LAK on r2SCAN geometries predicts that an O atom (neighbours Zn at 1.93 Å (which has 3 O), Zn at 1.95 Å (4 O), Zn at 1.98 Å (5 O), Zn at 2.01 Å (4 O); 2.67 Å from the defect) at an O vacancy holding one H (charge -1; as H on metal; the missing O was bonded to 1 Ga and 3 Zn; nearest metals Zn at 1.8 Å, Zn at 1.9 Å, Ga at 2.3 Å, Zn at 2.4 Å and Zn at 3.3 Å) in amorphous gallium-zinc oxide (1:2 Ga:Zn) (remark: such values missed their lab check; a learned potential made the glass; metals trap two of the electrons, and in HSE06 such forms are almost never as stable as charge +1; includes a lasting rearrangement of the glass) has an oxygen-17 quadrupolar coupling C_Q of -1.32 MHz and a quadrupolar asymmetry of 0.21.
r2SCAN+rVV10 gives an O atom (bonded to C and Si, and to Ti of the surface) of intact adsorbed SiMe3(OMe) on clean C54 TiSi<sub>2</sub>(001) surface (coverage 0.64 per nm²) (remark: the thin slab distorts; the surface is metastable, as it has a lower form; at best metastable, as a reacted form is lower; a bond of the surface opens) a length of the O–C bond of 1.46 angstrom, a length of the O–Si bond of 1.72 angstrom, an O–Ti bond length to the surface of 2.16 angstrom and a vertical position with respect to the top non-H surface atom prior to adsorption of 2.3 angstrom.
LC-ωPBE-D3(BJ)/SMD//B3LYP-D4 predicts that the aqueous oxidation of the Ge-H bond of GeH2(SiH3)-H (a cluster model of SiGe) by H2O2 with F⁻ (3 further explicit waters, etchant at 1 mol/L, its parts already together, one-step oxidation) (remark: this method missed its lab check) has a ΔG(separated reactants → reactant complex) at 25 °C of 23.7 kJ/mol, a G<sub>TS</sub> − G<sub>reactants</sub> (separated reactants) for forming Ge-O and H-O, breaking Ge-H and O-O and transferring H, at 25 °C of 189.6 kJ/mol and a ΔG<sub>PC</sub> relative to isolated reactants (T = 25 °C) of -347.0 kJ/mol.
DFT (r2SCAN) gives Al on the Ga site adjacent to Si on the Ga site in monoclinic gallium(III) oxide (charge +1, at a 6-fold site of Ga and a 4-fold site of Ga, Cs symmetry, local vibrational mode: the 4th highest of 4, mostly of atoms other than the defect's Si and Al) (remark: its lab check passed, but had no case like this; may lie within the host's longitudinal optical band) a harmonic vibrational frequency of 825 cm-1.
rev-vdW-DF2 gives atomic Rh adsorbed on Si-terminated MnP-type RhSi(011) (axes b < a < c) precovered with 15.2 Si per nm² (1.58 nm² cell) a minimum adsorbate–surface Rh–Si distance of 2.31 angstrom and a minimum Rh(ads)-Rh(surf) bond distance of 3.03 angstrom.
r2SCAN-D4//ωB97X-D3(BJ) gives the gas-phase protolysis RuHCl3 + H2 → RuH2Cl2 + HCl (remark: the same calculation in ωB97M-V missed its lab check on transition metals' reaction enthalpies; a ground state's spin is unsure) an enthalpy change of the reaction at 298 K of -0.3 kJ/mol.
DFT (r2SCAN) gives an In atom (bonded to 6 O at 2.10 to 2.36 Å) (the highest in coupling of 3 such) in amorphous indium-gallium oxide (3:1 In:Ga) (defect-free, quenched sample 8) (remark: such values missed their lab check, which had only other elements; a learned potential made the glass; the sign means little, as η is near 1) a ¹¹⁵In nuclear quadrupole coupling constant (C_Q) of 144 MHz and a quadrupolar asymmetry of 0.98.
PBEsol ΔSCF on HSE06 geometries predicts that a Ga atom (bonded to 3 N at 1.95 to 1.97 Å and 1 O at 1.96 Å; 5.3 Å from the defect's centre; 0.8 Å into the GaN from the interface at the Ga face (0001) of GaN) at a Ga vacancy (charge 0; spin moment 3 μB; 6.1 Å into the GaN from the interface at the Ga face (0001) of GaN) in a stack of GaN(0001)–Al<sub>2</sub>O<sub>3</sub> interface structure (remark: atoms' shifts narrowly missed their lab check; one small model of the interface; the glass has partly ordered) has a Ga 2p initial-state shift with respect to the average binding energy in the interior of the GaN without the defect of 0.15 eV and a ΔE<sub>B</sub>(Ga 2p), final-state component, referred to the average line inside the GaN in the defect-free structure of 0.15 eV.
rev-vdW-DF2 predicts that SiHCl3 adsorbed on Ni-terminated δ-Ni2Si(100) (axes b < a < c) precovered with 22.9 Ni per nm² (1.05 nm² cell) (remark: this method missed its lab check on clean surfaces; an adsorbed state may be short-lived; it may split as it lands; it binds differently on the clean surface) has a change in E<sub>ads</sub> with respect to the pristine surface (positive = less strongly bound) of 0.59 eV.
transition-state theory on rev-vdW-DF2//r2SCAN+rVV10 predicts that the reaction O-H* + O-Sn(OMe)3* → (O)2Sn(OMe)2* + MeOH (later ligand exchange; following O-H* + Sn(OMe)4 → O-Sn(OMe)3* + MeOH; the grafted Sn is bonded to one O and one OH of the surface) on hydroxylated (110) face of rutile SnO<sub>2</sub> with 4.7 terminal OH and 4.7 bridging OH per nm² (1.29 nm² cell) (remark: r2SCAN+rVV10 missed its lab check on barriers; a lower path may exist; sensitive to the slab's thickness; the products lie above the transition state; the starting surface has a lower form) has a base-10 logarithm of the barrier-crossing rate constant in s⁻¹ at 100 °C of 7.6, a base-10 logarithm of the barrier-crossing rate constant in s⁻¹ at 200 °C of 8.7, a base-10 logarithm of the barrier-crossing rate constant in s⁻¹ at 300 °C of 9.4 and a base-10 logarithm of the barrier-crossing rate constant in s⁻¹ at 400 °C of 9.9.
PBEsol on r2SCAN geometries gives Sb diffusing by the vacancy mechanism in Ni<sub>2</sub>Al<sub>3</sub> (P-3m1, No. 164) (on Al's site, paired with a vacancy of Al) (remark: not checked against measurements; the host rearranges differently round the pair and the lone vacancy; in the lowest pair an atom of Ni has filled the Al vacancy and left its own site empty) an impurity–vacancy binding energy (positive if attractive) of 0.89 eV.
DFT (PBEsol) gives an ordered alloy with Zr substituting for 1 of 8 Ti atoms in titanium mononitride (Fm-3m, No. 225) (neutral Ti7ZrN8 cell of symmetry Fm-3m) an average lattice parameter a referred to the host unit cell of 4.255 angstrom.
DFT (r2SCAN) predicts that N on the O site adjacent to Si on the La site in hexagonal lanthana (P-3m1, No. 164) (charge +3, at a 4-fold site of O, C1 symmetry, atom: the defect's Si, with 3 O and 1 N as neighbours) has an Einstein frequency along the stiffest axis (all other atoms fixed) of 690 cm-1, a second-highest vibrational wavenumber from the single-atom partial Hessian (all other atoms frozen) of 604 cm-1 and a single-atom vibrational frequency in the softest direction with all other atoms frozen of 567 cm-1.
PBEsol ΔSCF on r2SCAN+rVV10 geometries predicts that a surface Zn atom (bonded to O and 2 F, and to O of the adsorbate; 0.9 Å below the adsorbate-free surface's top heavy atom) beside intact adsorbed EtOH on fluorinated hexagonal (wurtzite) ZnO(10-10) with a surface F density of 11.9 nm⁻² (coverage 0.75 per nm²) (remark: its lab check passed, but had no case like this; the surface is metastable, as it has a lower form; its calibration, in a metal, may not carry over) has a Zn 2p3/2 binding energy (referenced to the vacuum level of the adsorbate-free surface, calibrated to one measured line) of 1027.64 eV.
r2SCAN+rVV10 predicts that the reaction O-Si(SiCl3)(OH)2* + H2O → O-Si(OH)3* + SiHCl3 (co-reactant's ligand exchange; following O-H* + Si2Cl6 → O-Si(SiCl3)Cl2* + HCl and then O-Si(SiCl3)Cl2* + H2O → O-Si(SiCl3)Cl(OH)* + HCl and then O-Si(SiCl3)Cl(OH)* + H2O → O-Si(SiCl3)(OH)2* + HCl; the grafted Si is bonded to one O of the surface; SiCl3 = trichlorosilyl) on α-cristobalite SiO2(101) with 4.9 single silanols per nm² (1.63 nm² cell) has a calculated E<sub>LUMO</sub> − E<sub>HOMO</sub> of the thin slab before the step (surface states counted) of 6.11 eV and a calculated band gap of the thin slab at the transition state (surface states included) of 4.06 eV.
rev-vdW-DF2 predicts that SiClF<sub>2</sub>* → SiClF* + F* on Si/Ti-terminated Ti<sub>5</sub>Si<sub>3</sub>(0001) (remark: this method missed its lab check; the program warned about an electronic state; no saddle was found on the path) has a top of the proposed energy profile, referenced to the adsorbed reactant of 0.49 eV.
r2SCAN+rVV10//rev-vdW-DF2 gives Ir(acac)3 on Ir(111) precovered with 23.0 × 10¹⁴ B atoms/cm² (1.61 nm² cell, acac: acetylacetonate) (remark: the same calculation in rev-vdW-DF2 missed its lab check on clean surfaces; the layer has a lower arrangement that the search missed; the search may have missed a lower arrangement of the layer) an energy of adsorption (negative = exothermic) of -2.23 eV.
rev-vdW-DF2 gives B migration toward the Sc-terminated (010) face of ScSi from below (axes c < a < b, 1.7 B atoms/nm², from its most stable site up to 2.15 Å deep to that on the surface) (remark: not checked against measurements; run without spin, though it may be magnetic; metastable, as a structure with a displaced host atom lies over 1 eV lower) an overall barrier height excluding zero-point energy of 0.54 eV, a ZPE correction to E<sub>a</sub> of -0.02 eV and a rate prefactor ν at 300 °C of 6.9e+12 s⁻¹.
RPBE predicts that Mg solute at the (10-13)[1-210] STGB in hcp Ru (1.5 solute atoms per nm²) (remark: the same calculation in r2SCAN missed its lab check) has a segregation energy at the most stable site, relative to the most stable site in bulk Ru (negative = bound) of -0.64 eV.
ωB97M-V/SMD//B3LYP-D4 with 12 explicit outer waters gives the aqueous equilibrium [Ag(C3H2O4)(H2O)]⁻ + C3H2O4²⁻ ⇌ [Ag(C3H2O4)2]³⁻ + H2O (ligand, in any protonation state: malonate) (remark: this method missed its lab check; the method's mean absolute error on like measurements is 2.5 log units) a decadic logarithm of the complexation constant at 25 °C of -5.3 and a standard Gibbs energy of reaction (Δ<sub>r</sub>G°) at 25 °C of 30.2 kJ/mol.
r2SCAN+rVV10 gives the reaction CBr4(g) → CBr3* + Br* (dissociative adsorption; CBr3 goes to the In atom and Br to the N atom) at two bonded surface atoms (bare In and bare N) on clean (10-10) face of InN (1.61 nm² cell) a zero-point vibrational energy (ZPVE) correction to the barrier height, measured from the adsorbed state of -0.03 eV, a ZPE correction to the apparent activation barrier, measured from the separated reactants of -0.03 eV, a ZPE(adsorbed state before reaction) − ZPE(separated reactants) of 0.01 eV and a zero-point energy correction to the reaction energy from the separated reactants to the product of 0.00 eV.
LAK on r2SCAN geometries gives an O atom (bonded to 2 In and 1 Zn; 2.71 Å from the defect) at an O vacancy holding one H (charge -1; as H on metal; the missing O was bonded to 2 In and 1 Ga; nearest metals Ga at 1.6 Å, In at 1.7 Å, In at 2.4 Å, Zn at 3.3 Å and Zn at 3.7 Å) in non-crystalline In–Ga–Zn oxide with [In]:[Ga]:[Zn] = 5:1:6 (remark: such values missed their lab check; a learned potential made the glass; it may ionize in a larger cell; metals trap two of the electrons, and in HSE06 such forms are almost never as stable as charge +1) an oxygen-17 quadrupolar coupling C_Q of 3.86 MHz.
PBEsol ΔSCF on r2SCAN geometries gives Y on Hf's site next to a vacancy of O in monoclinic HfO2 (P21/c) (charge +1, on the O site with 3 Hf at 2.04 to 2.14 Å, atom: Y with 6 O at 2.15 to 2.30 Å, part of the defect) (remark: such values missed their lab check, which had only other elements) an Y 3d core-level shift with respect to Y_Hf in the -1 charge state of 0.87 eV.
PBE0-D3(BJ)/SMD//B3LYP-D4 gives the aqueous-phase reaction of HF<sub>2</sub>⁻ with Si(SiH<sub>3</sub>)F<sub>2</sub>-SiH<sub>3</sub> (Si cluster model) that breaks the Si-Si bond (6 further explicit waters, etchant at 1 mol/L, associative path) (remark: this method missed its lab check; no saddle was found, so a constrained structure stands in for it) a free energy of the third TS referenced to infinitely separated reactants (Si–Si breaks) at 25 °C of 55.1 kJ/mol.